r²SCAN gives In1 N3 Zr2 (P2<sub>1</sub>/m) a theoretical smallest direct band-gap energy E<sub>g</sub>,dir of 1.45 eV.
r²SCAN predicts that the (010) Cu6 O8 Pt1 surface (Immm) (slab: large) has a r2SCAN-calculated adsorption energy E<sub>ads</sub> for H<sub>2</sub>O of -0.75 eV, a r2SCAN-calculated adsorption energy E<sub>ads</sub> for NH<sub>3</sub> of -1.12 eV and an E<sub>ads</sub>(H<sub>2</sub>O) − E<sub>ads</sub>(NH<sub>3</sub>) (r2SCAN) of 0.37 eV.
r²SCAN+rVV10 gives B11 Cs3 H2 Si1 (C2/m) a B<sub>0</sub> of 54 GPa.
r²SCAN-L gives N3 Ta2 (P-4m2) a magnetic moment of 0.00 Bohr magnetons per atom.
r²SCAN predicts that Fe2GaSb (P-6m2) has a D<sub>calc</sub> of 7.28 g/cm^3, a signed distance to the hull of all other phases (positive above) of 279 meV per atom, a cohesive energy E<sub>c</sub> of 3.52 eV atom⁻¹ and a DOS(E<sub>F</sub>) of 0.63 per eV per atom.
HSE gives Al15 Lu17 O48 (P-1) a theoretical band gap including spin-orbit coupling of 7.40 eV.
optB86b-vdW gives Cl3 Nb2 Se4 Sn2 (R3) a volume per atom of 26.5 Å^3/atom.
r²SCAN+rVV10 gives BiSc4IrSb4I30 (P1) a theoretical band gap of 1.94 eV.
r²SCAN predicts that the (10-10) Al1 La3 Mn1 S7 surface (P6<sub>3</sub>) has a surface formation energy of 0.76 J/m².
r²SCAN gives MgNb8C6As4 (P2/m) a volume per atom of 14.5 Å^3/atom.
DFT-LDA predicts that anti-CdI2-type dititanium oxide has a D<sub>calc</sub> of 5.35 g/cm^3, a signed distance to the hull of all other phases (positive above) of 53 meV per atom and a DOS(E<sub>F</sub>) of 0.35 per eV per atom. Measurements on Ti2O (P-3m1) find a density of 5 g/cm³ (hexagonal, X-ray density).
r²SCAN predicts that H3 Pr1 Se10 Th5 (P2<sub>1</sub>/m) has an area-weighted mean surface energy from the Wulff construction of 0.43 J/m², a percentage of total facet area from the dominant form in the equilibrium morphology of 31 %, a flatness of the minimum-surface-energy crystal shape of 1.19, an elongation of the Wulff shape of 2.31, a sphericity of the Wulff shape of 0.83 and a 5 nm particle formation energy of -1.724 eV atom⁻¹.
HSE gives Cs1 Mo1 S2 Se2 Ta1 (Pmm2) a theoretical band gap of 1.74 eV.
r²SCAN+rVV10 predicts that Ba2 Cu1 Hf1 O3 P1 (P4/nmm) has a B<sub>0</sub> of 112 GPa.
HSE gives Cd4O(PO4)2 (P21/c) a theoretical band gap of 3.23 eV.
r²SCAN predicts that As1 Cs1 Se2 (P2<sub>1</sub>/c) has a theoretical band gap of 1.86 eV.